compound & symmetry & method & theoretical direct band gap [eV] \\
\hline
MgZn3SeTe3 & R3m & HSEsol & 2.190 \\